Simulation summary

- SnHfSSe3 (P3m1): rVV10 elastic constant C33 38.59 GPa, elastic constant C44 9.29 GPa, Poisson's ratio from the Hill-averaged bulk and shear moduli 0.259
- Ca2MgSbAs (Cmc21): r2SCAN meta-GGA (remark: without LO-TO splitting) highest phonon wavenumber at q = 0 (without LO–TO splitting) 297 cm^-1
- rubidium zirconium bromide Rb2ZrBr6 (Fm-3m), fixed Rb2ZrCl6 cell: RS-DDH calculated Eg 4.5 eV
- NbWRu6Si4 (I4/mmm), -1% uniaxial strain along [001]: PET-OMAD-S (machine-learned potential) volume per atom 13 Å^3/atom